Computed values

ordered Sn0.125Si0.375Ge0.5 in P3m1, No. 156, at 1.5 gigapascals / HSE06 / V/N: 22.7 Å3/atom
GaB4P5 in R3m, No. 160 / PBEsol / Debye temperature from elastic constants: 713.7 K
ScZn2SbSO5 in P1, No. 1 / PBEsol / calculated Eg (direct): 1.534 eV
YAu2 in I4/mmm, No. 139, cell parameters taken from HfAu2 / LDA / D(E) averaged from about 0.2 eV below to about 0.2 eV above EF: 0.324 states/eV per atom / mean carrier speed at the Fermi energy: 7.052 10⁵ m/s / GH: 64.66 GPa / Hill-averaged Young's modulus: 176.7 GPa / second-order elastic constant C11: 249.3 GPa / second-order elastic constant C12: 215.6 GPa
MnCo3 in R-3m, No. 166 / PBEsol (remark: doubtful) / V/N: 10.2 Å3/atom
Cd2Hg3STe4 in Cm, No. 8, -2.4% uniaxial strain parallel to [010] / N12 (remark: without LO-TO splitting) / highest-frequency Γ mode without LO–TO splitting: 249 cm-1
ScAg2GaS4 in I-4 / r²SCAN / calculated bandgap energy: 2.10 eV
BaSrIn4O8 in Pm, No. 6 / PBEsol / directionally averaged hole effective mass (harmonic mean): 1.454 m_e / GH: 42.74 GPa / Hill-averaged Young's modulus: 113.3 GPa / maximum zone-centre vibrational frequency of the computational cell: 550.6 cm-1 / E_mix (ref. BaIn2O4 and SrIn2O4, both P21/m): 5.524 meV per atom / ν (Hill average): 0.326
ordered In0.8Al0.2As in I-4, No. 82 / PBEsol / lowest zone-centre optic mode frequency (negative when imaginary): 59.49 cm-1 / average κL at room temperature: 12.63 W m-1 K-1 / lattice contribution to the thermal conductivity normal to the c axis at room temperature: 12.79 W m-1 K-1 / lattice thermal conductivity κL along c at room temperature: 12.31 W m-1 K-1 / isotopically pure lattice thermal conductivity κ_pure at room temperature, averaged over x, y and z: 12.64 W m-1 K-1
ScBi3Se4Cl4 in Cm, No. 8 / r2SCAN+D3(BJ) / E_form: -1.14 eV atom⁻¹
Tb2MnCo3Si4 in C222, No. 21 / PET-OMat-S (machine-learned potential) / E_form: -0.77 eV atom⁻¹
Ni2SnSb in P-6m2, No. 187, -1.2% isotropic strain within the (0001) plane / LDA / D(E) averaged from about 0.2 eV below to about 0.2 eV above EF: 0.492 states/eV per atom / mean carrier speed at the Fermi energy: 6.461 10⁵ m/s